Simulation summary

With MACE-MPA-0 (machine-learned potential), we obtain for Al₂COZr₄ (P3̄m1) a c44 of 79.50 GPa.

With r2SCAN0, we obtain for BaO₆PbZr₂ (P4/mmm) a computed smallest direct gap of 5.792 eV.

Calculations on AlW₂ (Fmmm) with DFT (PBEsol) yield a density of 14.24 g/cm3, a mean nearest-neighbour distance of 2.679 Å, a lattice constant a of 3.151 Å, a b of 4.477 Å, a c lattice constant of 13.05 Å and a mean distance d_avg of the 8 nearest atoms from the Al site of 2.708 Å.

Calculations on a two-dimensional (2D) nanosheet of MoTe₂ (molybdenum(IV) telluride) (uniaxial ΔL/L0 = -0.75% along the in-plane direction orthogonal to a shortest lattice vector) with DFT (PBE) yield a lattice constant a of 3.468 Å, a b of 6.314 Å, a mean nearest-neighbour distance of 2.742 Å, a distance between the outermost atomic planes of 4.135 Å, a minimum first-shell distance around Mo of 2.701 Å and a longest Mo–neighbour distance in the first coordination sphere of 2.875 Å.

Calculations on anti-CdCl2-type Cs2O (R-3m) with PBE+D3(BJ) yield an average electronic part of the relative permittivity of 4.516 and a n∞ (orientational average) of 2.125.

Calculations on BaCuO₄Zr (I4mm) (external pressure of 4 GPa) with DFT (PBEsol) yield a lattice constant a of 3.771 Å, a c lattice constant of 12.75 Å, a density of 6.522 g/cm3, a mean nearest-neighbour distance of 2.074 Å, a minimum first-shell distance around O of 1.885 Å and a longest O–neighbour distance in the first coordination sphere of 2.103 Å.

Calculations on BeZnO2 (P3m1) (-1% uniaxial strain along [1-100]) with PET-OMAD-S+D3(BJ) (machine-learned potential) yield an atomic volume of 9 Å3/atom.

With PET-OMat-S (machine-learned potential), we obtain for GePd₃PtSi₃ (Pm) a bulk modulus B of 143 GPa.

Calculations on AlNbO₄ (aluminium niobate) (Pbcn) (+1.2% biaxial strain parallel to (001)) with PBE0 yield a computed energy band gap of 5.0 eV.

With DFT-LDA, we obtain for InGaAl2N4 (P-42m) (+3% biaxial strain in the (100) plane) an atomic volume of 12 Å3/atom.

Calculations on MgZnTe2 (P-4m2) with DFT-LDA (remark: doubtful; without LO-TO splitting) yield a top zone-centre optical mode of 299 cm-1.

Calculations on Ti2AgCu (P4mm) with DFT (PBE) yield an atomic volume of 16 Å3/atom.